DFT results

C12H10Cl2HgN2O4 in P-1, at 2 GPa; HSE06+D3; d_max from N to its first coordination shell: 1.332 Å; ΔV/V: -10.49 %
P9S2Se4 in P-1, fixed As9Se4S2 cell; AM05; density of states within about 0.4 eV of the Fermi energy: 0.377 states/eV per atom
AlIn4P4Sb in Imm2; MGGAC; median optical transition energy E_med: 4.819 eV
ordered Cd0.5Zn0.5Te in P-4m2; TASK; computed electronic band gap: 2.1 eV
BBrH5N in Cmc2_1; HSE06+D3; computed electronic band gap: 6.5 eV
MnPb4Se2Te3 in I4mm, biaxially strained by +1.2% in the (001) plane; MACE-MPA-0 (machine-learned potential) (remark: not the ground state); cell volume per atom: 32 A^3/atom
ordered Hf2.5Zr0.5Se4 in P1, uniaxial strain ∥ [001]: +1%, transverse dimensions constant; r²SCAN; computed electronic band gap: 0.0 eV
Cu3Hf8Ni in P4/mmm; TM (remark: doubtful: it includes the strain energy of another functional's geometry); ΔHf: -0.2 eV per atom
CsNiF3 (cesium nickel fluoride) in Pm-3m; MACE-MPA-0 (machine-learned potential) (remark: not the ground state); Voigt–Reuss–Hill shear modulus: 29.85 GPa; VRH Young's modulus: 75.10 GPa; maximum zone-centre vibrational frequency of the computational cell: 338.7 1/cm; VRH Poisson's ratio: 0.258; longitudinal sound velocity vl (polycrystalline): 4.128 km/s; transverse sound velocity vt of the polycrystalline aggregate: 2.357 km/s
AuNi3O in Pm-3m; r²SCAN; unit-cell edge length a: 3.837 Å; crystallographic density Dx: 11.44 g/cc; mean nearest-neighbour (NN) spacing: 2.077 Å
Au3SbSr4 in I4/mmm, biaxially strained by -2% in the (001) plane; mTASK; computed electronic band gap: 0.0 eV
ordered Sn0.5Ge0.5Se2 in P-42c; HSE06; computed electronic band gap: 1.2 eV
CoIrTa in Pmma; r²SCAN; cell volume per atom: 14 A^3/atom
GeSbTe2Zr2 in P-4m2; rev-vdW-DF2; frequency of the lowest Γ-point optical mode (negative values denote imaginary frequencies): 80.05 1/cm; reflectance R at λ = 589 nm: 51.53 %; index of refraction n for 589 nm light: 4.146; optical extinction coefficient at a wavelength of 589 nm: 2.781; index of refraction n for 193 nm light: 1.233; optical extinction coefficient at a wavelength of 193 nm: 2.414
C6Fe2Y in P-31m; PBEsol (remark: doubtful: the cell's symmetry or starting geometry may have kept it from a lower structure); cell volume per atom: 12 A^3/atom
PdPtV in Fddd; HSE06 (remark: doubtful: it includes the strain energy of another functional's geometry); ΔHf: -0.5 eV per atom